Calculated properties

## Li2Mg3Te4 (#215)
HSEsol results
atomic volume: 29.8 Å3/atom

## KLi2VO4 (#121)
DFT-r2SCAN results
atomic volume: 12.4 Å3/atom

## CrTaO4 (chromium tantalate) (#13)
DFT-r2SCAN results
atomic volume: 10.7 Å3/atom

## MgAl2H8 (magnesium alanate) (#1)
r2SCAN+rVV10 results
atomic volume: 9.8 Å3/atom

## MoRuSi (#62)
DFT-r2SCAN results
atomic volume: 13.9 Å3/atom

## Rb2MgF4 (#227)
DFT-r2SCAN results
atomic volume: 19.4 Å3/atom

## CaBe2Ge2-type CeNi2As2
DFT-r2SCAN results
atomic volume: 16.6 Å3/atom

## FeRuPt6 (#221)
DFT-r2SCAN results
atomic volume: 14.8 Å3/atom